{"formula": "c-In₂O₃", "case": "Al–Mo defect pair (AlIn–MoIn), charge +1, spin 1, on the In site with 6 O at a mean 2.18 Å and the In site with 6 O at a mean 2.19 Å, about C1 symmetry, nucleus: In with 6 O at 2.16 to 2.28 Å, 3.38 Å from the atom with the most spin", "xc": "r²SCAN on HSE06 geometries", "¹¹⁵In nuclear quadrupole coupling constant [MHz]": 170, "N↑ − N↓ in the atom's Voronoi cell [electrons]": 0.013}